DFT results

CH$_{2}$N on Si-terminated tetragonal MoSi$_{2}$(112); r2SCAN+rVV10//rev-vdW-DF2 (remark: the same calculation in rev-vdW-DF2 missed its lab check); E$_{f}$ [CH$_{4}$(g)/NH$_{3}$(g)/H$_{2}$(g) reference]: 1.16 eV
Rh(acac)(CO) adsorbed on Si-terminated MnP-type RhSi(011) (axes b < a < c), acac: acetylacetonate; RPBE//rev-vdW-DF2 (remark: the same calculation in rev-vdW-DF2 missed its lab check); ΔE$_{form}$ (ref. Rh(s), CH$_{4}$(g), H$_{2}$O(g), H$_{2}$(g)): 7.14 eV
CH$_{2}$C(CH$_{2}$)CH$_{2}$O adsorbed on the Ru (0001) facet; optB88-vdW//rev-vdW-DF2 (remark: the same calculation in rev-vdW-DF2 missed its lab check); E$_{f}$ [CH$_{4}$(g)/H$_{2}$O(g)/H$_{2}$(g) reference]: 2.78 eV
CHCHNH adsorbed on Al/Ni-terminated NiAl(110); rev-vdW-DF2 (remark: this method missed its lab check); E$_{f}$ [CH$_{4}$(g)/NH$_{3}$(g)/H$_{2}$(g) reference]: 2.30 eV
Co(CH2CHCH)(CO)3 adsorbed on Co/Si-terminated CoSi(100); optB88-vdW//rev-vdW-DF2 (remark: the same calculation in rev-vdW-DF2 missed its lab check); ΔE$_{form}$ (ref. Co(s), CH$_{4}$(g), H$_{2}$O(g), H$_{2}$(g)): 6.77 eV
interstitial hydrogen near the interface between amorphous HfO$_{2}$ and monolayer MoS$_{2}$, 0.2 Å into the amorphous HfO2 from interface 1, bonded to 1 O at charge +1, bonded to 1 Hf at charge -1, Fermi level at the VBM of monolayer MoS2, against H2 molecules; r2SCAN+rVV10 (remark: one site in one model; not checked against measurements); E$_{form}$(q = +1): -2.14 eV; E$_{form}$(q = -1): 2.45 eV
cyclo[CH$_{2}$CH$_{2}$CHCHCH] adsorbed on the mixed Ru/Si-terminated (110) surface of CsCl-type RuSi; optB88-vdW//rev-vdW-DF2 (remark: the same calculation in rev-vdW-DF2 missed its lab check); formation energy relative to CH$_{4}$(g) and H$_{2}$(g): 4.43 eV
single H2O inserted into amorphous In-Ga-Zn oxide (2:1:2 cation ratio) as an intact molecule or an OH pair, at a site beside a void where it rests at charge 0 as two hydroxyls, with O bonded to In at 2.10 Å, In at 2.12 Å, and O bonded to Zn at 2.06 Å, Zn at 2.16 Å, In at 2.32 Å, Fermi level at the conduction band minimum, against water vapour; HSE06 hybrid DFT (remark: a learned potential made the glass; not checked against measurements, and a related check on crystals missed; without dispersion; one site in one model; includes a lasting rearrangement of the glass); E$_{form}$, charge state 0: -1.16 eV
TiCl/TiN(100) with mixed N/Ti termination; rev-vdW-DF2 (remark: this method missed its lab check); formation energy relative to Ti(s), HCl(g) and H$_{2}$(g): -0.59 eV
V_O defect in amorphous In-Ga-Zn oxide, In/Ga/Zn = 1/1/2, mean over sites, Fermi level at the conduction band minimum, against ½O2; DD-PBE0 (remark: a learned potential made the glass; not checked against measurements; some of its traps are shallow in r2SCAN, and may ionise in a larger cell); E$_{form}$, charge state 0: 3.56 eV
SiHBr adsorbed on Mo(321); RPBE//rev-vdW-DF2 (remark: the same calculation in rev-vdW-DF2 missed its lab check; some starts fell apart, so it may be short-lived); E$_{f}$ [SiH$_{4}$(g)/HBr(g)/H$_{2}$(g) reference]: -2.51 eV
SiH$_{2}$OC(CH$_{3}$)(CHC(CH$_{3}$)(O)) on Ni(111); rev-vdW-DF2 (remark: this method missed its lab check; some starts fell apart, so it may be short-lived); reaction energy of formation from gaseous CH$_{4}$, H$_{2}$O, SiH$_{4}$ and H$_{2}$: 2.52 eV
H_i in amorphous InGaZnO$_{4}$ generated with a cooling rate of 3 K/ps, mean over 4 sites with 2 Zn around the site, Fermi level at the conduction band minimum, against ½H2; HSE06 hybrid DFT (remark: a learned potential made the glass; not checked against measurements); formation energy of the defect with charge -1 (non-hydride configurations excluded at charge -1): 1.21 eV
AlF$_{2}$ adsorbate on γ-phase TiAl(110) with Al termination; rev-vdW-DF2 (remark: this method missed its lab check); formation energy relative to Al(s), HF(g) and H$_{2}$(g): -3.94 eV
N-for-O substitution in amorphous In-Ga oxide with 1 In to every 1 Ga, at an O site originally bonded to Ga at 1.83 Å, In at 2.09 Å, In at 2.10 Å, Fermi level at the conduction band minimum, against ½N2 and ½O2; HISS (remark: a learned potential made the glass; not checked against measurements, and a related check on crystals missed; one site in one model; includes a lasting rearrangement of the glass); E$_{form}$, charge state +1: 7.46 eV
CH$_{2}$C(O)CHNCHO adsorbed on the Cu (111) facet; RPBE//rev-vdW-DF2 (remark: the same calculation in rev-vdW-DF2 missed its lab check); reaction energy of formation from gaseous CH$_{4}$, H$_{2}$O, NH$_{3}$ and H$_{2}$: 8.48 eV
SiFI adsorbed on the (111) facet of NiSi$_{2}$ with Si as the terminating layer; optB88-vdW//rev-vdW-DF2 (remark: the same calculation in rev-vdW-DF2 missed its lab check; some starts fell apart, so it may be short-lived); reaction energy of formation from gaseous HF, SiH$_{4}$, HI and H$_{2}$: -2.37 eV
N-for-O substitution in amorphous Ga-Zn oxide with 1 Ga to every 1 Zn, at an O site originally bonded to Ga at 1.88 Å, Ga at 1.88 Å, Ga at 1.97 Å, Fermi level at the conduction band minimum, against ½N2 and ½O2; DD-PBE0 (remark: a learned potential made the glass; not checked against measurements, and a related check on crystals missed; one site in one model); E$_{form}$, charge state +1: 6.68 eV; E$_{form}$, charge state -1: 2.50 eV
interstitial oxygen in amorphous indium gallium oxide (In:Ga = 1:2), at a site where it rests at charge 0 as a peroxide ion, with O bonded to Ga at 1.95 Å, In at 2.31 Å, In at 2.54 Å, and O bonded to In at 2.19 Å, In at 2.22 Å, In at 2.49 Å, Fermi level at the conduction band minimum, against ½O2; r2SCAN meta-GGA (remark: a learned potential made the glass; not checked against measurements, and a related check on crystals missed; a single hole may be bound too weakly; one site in one model); E$_{form}$, charge state -1: -0.66 eV
O vacancy near the SiO$_{2}$/Si(001) interface (model 3), 2.7 Å into the amorphous SiO2 from interface 1, at a site bonded to 2 Si, Fermi level at the VBM of Si, against O2 molecules; r2SCAN meta-GGA (remark: one site in one model; not checked against measurements); E$_{form}$(q = +1): 9.08 eV; E$_{form}$(q = 0): 5.62 eV
BO adsorbed on the W (110) facet; rev-vdW-DF2 (remark: this method missed its lab check); E$_{f}$ [BH$_{3}$(g)/H$_{2}$O(g)/H$_{2}$(g) reference]: -2.64 eV
atomic H adsorbed on Al-terminated θ-CuAl2(001) precovered with 10.9 N per nm², 1.46 nm² cell; optB88-vdW//rev-vdW-DF2 (remark: the same calculation in rev-vdW-DF2 missed its lab check on clean surfaces; the surface itself rearranges; may include a further rebuilding of the surface); ΔE$_{f}$ (vs. H$_{2}$(g)): 0.13 eV; change in adsorption energy relative to the clean surface (positive = weaker binding): 0.27 eV
Rh(CH2CHCHCH2) adsorbed on Rh(111); optB88-vdW//rev-vdW-DF2 (remark: the same calculation in rev-vdW-DF2 missed its lab check); formation energy relative to Rh(s), CH$_{4}$(g) and H$_{2}$(g): 3.81 eV
monatomic hydrogen adsorbed on the (111) facet of Al$_{3}$Sc terminated by both Al and Sc after uptake of 14.6 nitrogen adatoms per square nanometer, 1.16 nm² cell; rev-vdW-DF2 (remark: this method missed its lab check on clean surfaces; the surface itself rearranges; the layer rearranges into a lower form than its reference; may include a further rebuilding of the surface); ΔE$_{f}$ (vs. H$_{2}$(g)): -0.89 eV; change in adsorption energy relative to the clean surface (positive = weaker binding): -0.46 eV